Calculated properties

| Compound | Symmetry | System | Functional | Remark | Result |
|---|---|---|---|---|---|
| (10$\bar{1}$0) Sn$_3$Au$_2$ surface | R$\bar{3}$c | 8.4 Å film | DFT-PBEsol | doubtful | density of states within about 0.2 eV of the Fermi level 0.386 states/eV per atom |
| AlHg$_2$AgTe$_4$ | I$\bar{4}$2m | $\mathrm{In_{Hg}}$ center, 6.25% In | DFT (r2SCAN) | - | lattice constant a 6.481 Å; lattice constant c 12.65 Å; mean distance from the doped site to its 4 nearest neighbours 2.861 Å; change in volume per atom 0.565 % |